With MS1, we obtain for orthorhombic mercury(II) oxide a median energy of the optical transitions of 5.462 eV. Calculations on SrCuSF in P4/nmm (-2.4% uniaxial strain along [001]) with DFT-r2SCAN yield a median energy of the optical transitions of 6.819 eV, an energy relative to the unstrained cell of 2.310 meV/atom and a uniaxial stress, positive in tension of -1.669 GPa. With HSE06+BSE, we obtain for ScBiSb₂S₃Te₃ in Pm, monoclinic a median energy of the optical transitions of 2.767 eV. With DFT-r2SCAN, we obtain for CaGaNO in Pca2₁, orthorhombic a median energy of the optical transitions of 7.927 eV. Calculations on Cu2CdSiTe4 in Fmm2 with DFT-PBEsol yield a median energy of the optical transitions of 3.065 eV. Calculations on Ge₂Bi₂S₅ in P3̄m1, trigonal (+2.4% biaxial strain in the (0001) plane) with r2SCAN+rVV10 yield a median energy of the optical transitions of 2.904 eV, an energy relative to the unstrained cell of 8.786 meV/atom and a mean in-plane stress, positive in tension of 2.545 GPa. Calculations on CsIH6 in R-3m with HSE06+BSE yield a median energy of the optical transitions of 3.970 eV. With DFT-PBEsol, we obtain for NaBrF₂ in R3̄m, rhombohedral (-3.6% biaxial strain in the (0001) plane) a median energy of the optical transitions of 7.890 eV, an energy relative to the unstrained cell of 7.772 meV/atom and a mean in-plane stress, positive in tension of -1.711 GPa. With M11, we obtain for lead tin magnesium telluride (PbSnMgTe₃) in C2/m, monoclinic (C2 order with 57% unlike pairs) (remark: doubtful: a label or description may not fit the structure that was computed) a median energy of the optical transitions of 6.829 eV. With DFT-r2SCAN, we obtain for potassium bismuth zirconium oxide (KBiZr₂O₆) in R3, rhombohedral a median energy of the optical transitions of 7.047 eV. With DFT (LDA), we obtain for barium zincate in P4/nmm, tetragonal a median energy of the optical transitions of 7.524 eV. Calculations on AgH₂OCl in Pmma, orthorhombic (-1% biaxial strain in the (001) plane) with DFT-PBEsol yield a median energy of the optical transitions of 8.208 eV, an energy relative to the unstrained cell of 0.352 meV/atom and a mean in-plane stress, positive in tension of -0.325 GPa. Calculations on ordered In₀.₈Al₀.₂P₀.₈Sb₀.₂ in Imm2, orthorhombic with DFT-r2SCAN yield a median energy of the optical transitions of 4.269 eV. With TASK, we obtain for AlBiO3 in C2/m (+2% biaxial strain in the (001) plane) a median energy of the optical transitions of 8.091 eV. Calculations on LiSeAsS in Cm (-1% biaxial strain in the (100) plane) with HSE06+BSE yield a median energy of the optical transitions of 1.652 eV. Calculations on β-silver bismuth selenide (at 1.5 GPa) with DFT-PBEsol yield a median energy of the optical transitions of 2.120 eV. Calculations on ordered ZrAuAl₀.₂₅Ga₀.₇₅ in P4̄3m, cubic with mTASK yield a median energy of the optical transitions of 3.168 eV. With mTASK, we obtain for KCN in Cc (at 0.5 GPa) a median energy of the optical transitions of 14.13 eV. With DFT-PBEsol, we obtain for Ca4TeSF4 in Cmmm (-1.2% uniaxial strain along [010]) a median energy of the optical transitions of 5.724 eV, an energy relative to the unstrained cell of 0.913 meV/atom and a uniaxial stress, positive in tension of -1.212 GPa. With G0W0+BSE, we obtain for thallium vanadium fluoride (TlVF₈) in Amm2, orthorhombic a median energy of the optical transitions of 10.24 eV. With DFT-PBEsol, we obtain for Ga₇P₂As₃Sb₂ in Cm, monoclinic a median energy of the optical transitions of 3.522 eV. With DFT-r2SCAN, we obtain for zinc silicon phosphide in Pna2₁, orthorhombic (-1.5% uniaxial strain along [100]) a median energy of the optical transitions of 4.849 eV, an energy relative to the unstrained cell of 2.100 meV/atom and a uniaxial stress, positive in tension of -2.385 GPa. Calculations on InSeO₃H in P1̄, triclinic with MGGAC yield a median energy of the optical transitions of 8.345 eV. Calculations on selenium in Cmcm, orthorhombic with HSE06+BSE yield a median energy of the optical transitions of 2.887 eV.